DFT results

Compound, System, Method, Remark, C_Q (e²qQ/h) of ¹⁷O [MHz], Quadrupolar asymmetry parameter ηQ
amorphous InGaZnO4 (cooled at 3 K/ps), "O atom (bonded to 2 In and 1 Ga; 3.94 Å from the defect) at interstitial H (charge -1; as H on metal; nearest metals Zn at 1.8 Å, Zn at 2.0 Å, Ga at 2.0 Å, Ga at 2.8 Å and Zn at 3.1 Å)", r2SCAN meta-GGA, such values missed their lab check; a learned potential made the glass; usually not the lowest form at this charge, 4.87, 0.59